Computed values

crystal; space group; case; method; remark; result
LaRh₂Ga₂; P4/nmm; -; PET-OMat-S (machine-learned potential); -; volume 19.3 A^3/atom
ordered BiSbSe₁.₅Te₁.₅; Pm; -; HSE06; doubtful: it includes the strain energy of another functional's geometry; heat of formation 0.05 eV per atom
Ag₂CdSiS₃Te; Cm; -; PET-MAD-S 1.6 (machine-learned potential); -; volume 24.1 A^3/atom
ordered Mo₁.₅W₁.₅Si; R32; +2% isotropic strain within the (0001) plane; vdW-DF3-opt2; -; density of electronic states g(E) within roughly 0.2 eV on either side of the Fermi level 0.479 states/eV per atom
AgZnSbO₄; I4̄; -; r²SCAN; -; theoretical lowest direct bandgap 0.944 eV
Fe₃Co; Immm; -; PBEsol; -; "density of electronic states g(E) within roughly 0.2 eV on either side of the Fermi level 0.629 states/eV per atom; mean Fermi velocity ⟨vF⟩ 4.003 10⁵ m/s; spin polarization near EF -2.05 %; highest spin moment of any atom 2.550 Bohr magnetons"
Pt₂NiPdTe₈; P1̄; -; r²SCAN+rVV10; -; volume 24.3 A^3/atom
Ba₂TiSnO₆; P4/mmm; 67% unlike-species pairs, P4/mmm ordering; RPA@r²SCAN; -; energy relative to the Fm3̄m ordering 7.438 meV atom⁻¹
WNi₇; Fm3̄m; -; SevenNet-l3i5 (machine-learned potential); -; volume 11.2 A^3/atom
In₂Sc₃BN₆; Pm; -; PBEsol; -; volume 11.5 A^3/atom
RaO; P6₃/mmc; -; PBEsol; -; bulk modulus 69 GPa
CsPo; F-43m; -; r²SCAN+SOC; -; "density of electronic states g(E) within roughly 0.2 eV on either side of the Fermi level 3.704 states/eV per atom; mean Fermi velocity ⟨vF⟩ 0.340 10⁵ m/s"
GeCl4; C2/c; -; r²SCAN+D3(BJ); -; electron effective mass m* 1.12 m0
AgCoS₂; P6₃/mmc; -; MACE-MPA-0 (machine-learned potential); -; volume 17.4 A^3/atom
Hf₂S; P6₃/mmc; uniaxial strain ∥ [11̄00]: -1.6%; HSE06; doubtful; density of electronic states g(E) within roughly 0.2 eV on either side of the Fermi level 0.349 states/eV per atom
LiGaCl₄; I4̄; -; PET-MAD-S 1.6 (machine-learned potential); -; "Hill shear modulus 4.51 GPa; isotropic Young's modulus in the Voigt–Reuss–Hill (VRH) scheme 11.11 GPa; stiffness matrix element C11 10.03 GPa; stiffness matrix element C12 2.53 GPa; stiffness matrix element C13 7.42 GPa; stiffness matrix element C33 15.34 GPa"